DFT results

monoclinic HfO2, vanadium substitutional on Hf, charge -1, spin 1, about C1 symmetry, nucleus: O with 3 Hf at 2.12 to 2.18 Å and 1 V at 2.30 Å, 2.3 Å from the atom with the most spin
functional: DD-PBE0 on HSE06 geometries
isotropic ¹⁷O hyperfine constant A_iso: 1.42 MHz
¹⁷O dipolar hyperfine coupling T (A∥ = a_iso + 2T): 0.84 MHz
electric quadrupole interaction constant eQV_zz/h of O-17: -0.48 MHz
Voronoi atomic spin population ρ: 0.000 electrons